Crystal; Space group; Functional; Remark; Result
SrFeNiAs2 (strontium iron nickel arsenide); I-4m2; r²SCAN; metallic, and in good metals electrons carry most of the heat; "electronic thermal conductivity by Wiedemann Franz at 300 K (PBEsol) 9.5 W/(m K); bulk over shear modulus 2.10; longitudinal sound speed 4.26 km/s; transverse sound speed 2.30 km/s; mean sound speed 2.57 km/s; Debye temperature 287 K; minimum lattice thermal conductivity 0.69 W/(m K)"
Li2CuAt3; Cc; r²SCAN+rVV10; -; "mean Bader charge (Li) 0.88 e; mean Bader charge (Cu) 0.29 e; mean Bader charge (At) -0.69 e"
PdCu intermetallic; R-3m; r²SCAN; -; "mean Bader charge (Pd) -0.21 e; mean Bader charge (Cu) 0.21 e"
Cs2NaLaCl6 (cesium sodium lanthanum chloride); C2/m; r²SCAN+rVV10; -; distance to the next valence band 0.00 eV
Rb4PoO4; P-1; r²SCAN; -; distance to the next valence band 0.01 eV
Sc4NiRh2Ga intermetallic; R-3m; r²SCAN; -; "unscreened plasma energy of free electrons 4.93 eV; least unscreened plasma energy over polarisations 4.73 eV; lowest plasmon 13.40 eV; plasmonic quality −ε1/ε2 at 633 nm 0.18; sunlight absorbed by an opaque piece 41 %; daylight through a 10 nm film 51 %"
GdB6 (gadolinium boride); Pm-3m; r²SCAN; -; "field gradient Vzz (B) -1.16 ×10²¹ V/m²; field gradient's asymmetry (B) 0.00; quadrupole coupling size (B) 1.14 MHz; highest NQR line (B) 0.570 MHz"
GdBiV2O8; I-4m2; r²SCAN; -; "mean Bader charge (Gd) 2.26 e; mean Bader charge (Bi) 2.16 e; mean Bader charge (V) 2.26 e; mean Bader charge (O) -1.12 e"